Simulation summary

With PBE0-D3(BJ)/SMD//B3LYP-D4, we obtain for the reaction in water in which the HO2⁻ anion oxidizes the Ge–H bond of GeF3-H (3 additional explicit water molecules, 1 M etchant, stepwise oxidation, alternative to the lowest pathway found) (remark: this method missed its lab check; rough, as a constrained structure stands in for a saddle; ωB97M-V's barriers for Ge and SiGe are far above those from measured etch rates) a ΔG‡(25 °C, largest rise from reactants or any earlier minimum) of 112.1 kJ mol⁻¹.
With DLPNO-CCSD(T)/CBS//B3LYP-D4 plus ωB97M-V/SMD solvation, we obtain for the aqueous cleavage of the Si-O bond of Si(OSiH3)F2-OSiH3 (a cluster model of SiO2) by water (3 further explicit waters, in pure water, an alternative to the lowest path found, associative path) (remark: this method missed its lab check) a ΔG‡(25 °C, largest rise from reactants or any earlier minimum) of 57.7 kJ mol⁻¹.
Calculations on the aqueous cleavage of the Si-C bond of Si(OH)3-CH2NH2 (a cluster model of a low-k film, as made or after a plasma) by water (model with 3 extra explicit waters, reacting associatively in pure water) with r²SCAN-D4/SMD//B3LYP-D4 (remark: this method missed its lab check) yield a ΔG‡(25 °C, largest rise from reactants or any earlier minimum) of 104.5 kJ mol⁻¹ and a log10(k_Eyring/s⁻¹) per bond at 25 °C in pure water of -5.5.
With ωB97M-V/C-PCM//B3LYP-D4, we obtain for the aqueous cleavage of the Si-Si bond of Si(SiH3)F2-SiH3 (a cluster model of silicon) by HF with HCl (3 further explicit waters, etchant at 1 mol/L, its parts already together, an alternative to the lowest path found, direct path with no adduct) (remark: this method missed its lab check) a ΔG‡(25 °C, largest rise from reactants or any earlier minimum) of 122.0 kJ mol⁻¹.
Calculations on aqueous Si–N cleavage of the Si(OH)3-NH2 cluster model of SiN_x with water as the reactant and HF as the promoter (associative alternative to the lowest reaction path identified, at 1 M etchant with 3 more explicit waters) with ωB97M-V/C-PCM//B3LYP-D4 (remark: this method missed its lab check; ωB97M-V's Si-N barriers are far below those from measured etch rates) yield a ΔG‡(25 °C, largest rise from reactants or any earlier minimum) of 50.8 kJ mol⁻¹.
Calculations on the aqueous oxidation of the Si-H bond of Si(SiH3)2F-H (a cluster model of silicon) by H2O2 with HF (3 further explicit waters, etchant at 1 mol/L, its parts already together, an alternative to the lowest path found, multistep oxidation) with r²SCAN-D4/SMD//B3LYP-D4 (remark: this method missed its lab check) yield a ΔG‡(25 °C, largest rise from reactants or any earlier minimum) of 63.7 kJ mol⁻¹.
With ωB97M-V/SMD//B3LYP-D4, we obtain for the aqueous oxidation of the Si-Si bond of Si(SiH3)(OH)2-SiH3 (a cluster model of silicon) by H2O2 with F⁻ (1 mol dm⁻³ preassociated etchant, 3 further water molecules treated explicitly, oxidation in more than one elementary step) (remark: this method missed its lab check) a ΔG‡(25 °C, largest rise from reactants or any earlier minimum) of 58.6 kJ mol⁻¹ and a log10 k (Eyring, per bond, k in s⁻¹, 25 °C, 1 M preassociated etchant) of 2.5.
With ωB97M-V/SMD//B3LYP-D4, we obtain for Zr–N bond cleavage in Zr(OH)3-NHZr(OH)3 (a cluster model of an oxidized zirconium nitride surface) by HF in aqueous solution (3 additional explicit water molecules, 1 M etchant, pathway in which the metal first binds the incoming group) (remark: this method missed its lab check; rough, as its top isn't a saddle; the metal has fewer neighbors than in many solids, so may react far more easily than its film; the metal may hold too few waters; ωB97M-V's barriers on metals are below measured ones; forms with a further bridge, which can be much lower, were left out) a ΔG‡(25 °C, largest rise from reactants or any earlier minimum) of 50.2 kJ mol⁻¹ and a log10 of the pseudo-first-order Eyring rate constant per bond in s⁻¹ at 25 °C and 1 mol/L etchant of 4.0.
Calculations on the aqueous cleavage of the Ge-O bond of Ge(OH)3-OSi(OH)3 (a cluster model of SiGe's oxide) by H2O2 (keeping its O-O bond) (3 further explicit waters, etchant at 1 mol/L, associative path) with LC-ωPBE-D3(BJ)/SMD//B3LYP-D4 (remark: this method missed its lab check) yield a ΔG‡(25 °C, largest rise from reactants or any earlier minimum) of 59.4 kJ mol⁻¹ and a log10 of the pseudo-first-order Eyring rate constant per bond in s⁻¹ at 25 °C and 1 mol/L etchant of 2.4.
With LC-ωPBE-D3(BJ)/SMD//B3LYP-D4, we obtain for Ge–H bond cleavage in the germanium cluster model GeH(GeH3)F-H by OH⁻ in aqueous solution (3 extra explicit H2O, [etchant] = 1 M, associative pathway) (remark: this method missed its lab check; rough, as its top isn't a saddle; ωB97M-V's barriers for Ge and SiGe are far above those from measured etch rates) a ΔG‡(25 °C, largest rise from reactants or any earlier minimum) of 102.7 kJ mol⁻¹ and a log10 of the pseudo-first-order Eyring rate constant per bond in s⁻¹ at 25 °C and 1 mol/L etchant of -5.2.
Calculations on the aqueous cleavage of the Si-O bond of Si(OSiH3)2(OH)-OSiH3 (a cluster model of SiO2) by acid hydrolysis with H3O⁺ (3 further explicit waters, etchant at 1 mol/L, associative path) with ωB97M-V/SMD//B3LYP-D4 (remark: this method missed its lab check; probably too high, as the hydronium must stay beside the bond) yield a ΔG‡(25 °C, largest rise from reactants or any earlier minimum) of 88.2 kJ mol⁻¹, a log10 of the pseudo-first-order Eyring rate constant per bond in s⁻¹ at 25 °C and 1 mol/L etchant of -2.7 and a log k2 (Eyring, per bond, k2 in M⁻¹ s⁻¹, 25 °C, infinite dilution) of -2.7.
Calculations on the aqueous cleavage of the Ga-O bond of Ga(OH)2(H2O)-OSn(OH)3 (a cluster model of an oxide of In, Ga, Zn or Sn, such as IGZO or ITO) by HF with H3O⁺ (via initial addition of the incoming ligand to the metal, 1 M etchant as a preformed complex, 3 added explicit waters) with PBE0-D3(BJ)/SMD//B3LYP-D4 (remark: this method missed its lab check; the metal has fewer neighbors than in many solids, so may react far more easily than its film; the metal may hold too few waters; ωB97M-V's barriers on metals are below measured ones; forms with a further bridge, which can be much lower, were left out) yield a ΔG‡(25 °C, largest rise from reactants or any earlier minimum) of 25.7 kJ mol⁻¹ and a log10 k (Eyring, per bond, k in s⁻¹, 25 °C, 1 M preassociated etchant) of 8.3.
With PBE0-D3(BJ)/SMD//B3LYP-D4, we obtain for the HF/H3O⁺ pathway for Si–O cleavage of the SiO_xN_y model cluster Si(OSiH3)2(NH2)-OSiH3 in water (extra explicit H2O: 3, etchant: 1 mol/L, preassociated, mechanism: associative) (remark: this method missed its lab check; probably overstates the barrier, as another protonated group would leave first) a ΔG‡(25 °C, largest rise from reactants or any earlier minimum) of 43.0 kJ mol⁻¹ and a log10 k (Eyring, per bond, k in s⁻¹, 25 °C, 1 M preassociated etchant) of 5.3.
With ωB97M-V/C-PCM//B3LYP-D4, we obtain for the aqueous cleavage of the Si-Si bond of Si(SiH3)(PH2)(OH)-SiH3 (a cluster model of silicon with phosphorus) by F⁻ (associative alternative to the lowest reaction path identified, at 1 M etchant with 3 more explicit waters) (remark: this method missed its lab check) a ΔG‡(25 °C, largest rise from reactants or any earlier minimum) of 57.6 kJ mol⁻¹.
Calculations on the reaction of the H2PO4⁻ anion with Si(OH)2F–OSiH3 (model compound for SiO2) that cleaves the Si–O linkage in water (3 extra explicit H2O, [etchant] = 1 M, associative pathway) with ωB97M-V/SMD//B3LYP-D4 (remark: this method missed its lab check) yield a ΔG‡(25 °C, largest rise from reactants or any earlier minimum) of 44.4 kJ mol⁻¹, a log10 of the pseudo-first-order Eyring rate constant per bond in s⁻¹ at 25 °C and 1 mol/L etchant of 5.0 and a log k2 (Eyring, per bond, k2 in M⁻¹ s⁻¹, 25 °C, infinite dilution) of 5.0.
With PBE0-D3(BJ)/SMD//B3LYP-D4, we obtain for the oxidation of the Si–H bond in Si(OH)2F-H by peracetic acid in aqueous solution (3 additional explicit water molecules, 1 M etchant, stepwise oxidation, alternative to the lowest pathway found) (remark: this method missed its lab check) a ΔG‡(25 °C, largest rise from reactants or any earlier minimum) of 80.6 kJ mol⁻¹.
With r²SCAN-D4/SMD//B3LYP-D4, we obtain for the H3PO4-mediated splitting of the Y–O bond in the Y(OH)2(H2O)-OSi(OH)3 cluster model of yttrium silicate in aqueous media (pathway other than the lowest located, new ligand first coordinates at the metal center, 3 additional waters treated explicitly, 1 molar etchant) (remark: this method missed its lab check; the metal has fewer neighbors than in many solids, so may react far more easily than its film; the metal may hold too few waters; ωB97M-V's barriers on metals are below measured ones; forms with a further bridge, which can be much lower, were left out) a ΔG‡(25 °C, largest rise from reactants or any earlier minimum) of 52.4 kJ mol⁻¹.
With ωB97M-V/SMD//B3LYP-D4, we obtain for the aqueous oxidation of the Ge-Ge bond of Ge(GeH3)(SiH3)(OH)-GeH3 (a cluster model of SiGe) by HO2⁻ (3 further explicit waters, etchant at 1 mol/L, an alternative to the lowest path found, multistep oxidation) (remark: this method missed its lab check; rough, as a constrained structure stands in for a saddle; ωB97M-V's barriers for Ge and SiGe are far above those from measured etch rates) a ΔG‡(25 °C, largest rise from reactants or any earlier minimum) of 86.1 kJ mol⁻¹.
With r²SCAN-D4/SMD//B3LYP-D4, we obtain for the wet-etch reaction in which aqueous HF2⁻ breaks the Si-Si bond of silicon modeled as a SiH2F-SiH3 cluster (3 extra explicit H2O, [etchant] = 1 M, associative pathway) (remark: this method missed its lab check) a ΔG‡(25 °C, largest rise from reactants or any earlier minimum) of 65.3 kJ mol⁻¹ and a log10 of the pseudo-first-order Eyring rate constant per bond in s⁻¹ at 25 °C and 1 mol/L etchant of 1.4.
Calculations on Si–O bond cleavage in Si(OH)3-OSn(OH)3 (tin silicate cluster model) by HF in aqueous solution (associative alternative to the lowest reaction path identified, at 1 M etchant with 3 more explicit waters) with PBE0-D3(BJ)/SMD//B3LYP-D4 (remark: this method missed its lab check; the metal has fewer neighbors than in many solids, so may react far more easily than its film; the metal may hold too few waters; forms with a further bridge, which can be much lower, were left out) yield a ΔG‡(25 °C, largest rise from reactants or any earlier minimum) of 60.4 kJ mol⁻¹.
With DLPNO-CCSD(T)/CBS//B3LYP-D4 plus ωB97M-V/SMD solvation, we obtain for the SiF3-N(SiH3)2 + H2O reaction in aqueous solution (Si–N cleavage, silicon nitride cluster model) (extra explicit H2O: 3, medium: pure water, path: associative, not the lowest found) (remark: this method missed its lab check; ωB97M-V's Si-N barriers are far below those from measured etch rates) a ΔG‡(25 °C, largest rise from reactants or any earlier minimum) of 45.9 kJ mol⁻¹.
With LC-ωPBE-D3(BJ)/SMD//B3LYP-D4, we obtain for the Hf–O bond-breaking reaction between HF2⁻ and HfF3-OSi(OH)3 (hafnium silicate in the cluster approximation) under aqueous conditions (3 additional explicit water molecules, 1 M etchant, pathway in which the metal first binds the incoming group) (remark: this method missed its lab check; the metal has fewer neighbors than in many solids, so may react far more easily than its film; the metal may hold too few waters; ωB97M-V's barriers on metals are below measured ones; forms with a further bridge, which can be much lower, were left out) a ΔG‡(25 °C, largest rise from reactants or any earlier minimum) of 44.8 kJ mol⁻¹ and a log10 of the pseudo-first-order Eyring rate constant per bond in s⁻¹ at 25 °C and 1 mol/L etchant of 4.9.
With LC-ωPBE-D3(BJ)/SMD//B3LYP-D4, we obtain for the reaction of the HF2⁻ anion with Hf(OH)3–OHf(OH)3 (model compound for HfO2) that cleaves the Hf–O linkage in water (3 additional explicit water molecules, 1 M etchant, pathway in which the metal first binds the incoming group) (remark: this method missed its lab check; the metal has fewer neighbors than in many solids, so may react far more easily than its film; the metal may hold too few waters; ωB97M-V's barriers on metals are below measured ones; forms with a further bridge, which can be much lower, were left out) a ΔG‡(25 °C, largest rise from reactants or any earlier minimum) of 49.0 kJ mol⁻¹ and a log10 of the pseudo-first-order Eyring rate constant per bond in s⁻¹ at 25 °C and 1 mol/L etchant of 4.2.
Calculations on the oxidation by aqueous Br2 of the Si–Si bond in silicon modeled as a SiH2(SiH3)–SiH3 cluster (microsolvated by 3 additional waters, 1 mol/L etchant, concerted oxidation) with LC-ωPBE-D3(BJ)/SMD//B3LYP-D4 (remark: this method missed its lab check; a lower path may exist) yield a ΔG‡(25 °C, largest rise from reactants or any earlier minimum) of 98.6 kJ mol⁻¹ and a log10 of the pseudo-first-order Eyring rate constant per bond in s⁻¹ at 25 °C and 1 mol/L etchant of -4.5.